Compound, Functional, Remark, Interface separation energy [J/m²]
Fm-3m YSe(100) grown on P-3m1 Ho2O2Se(01-11), r2SCAN+rVV10, this method failed a lab check: work of separation, 0.72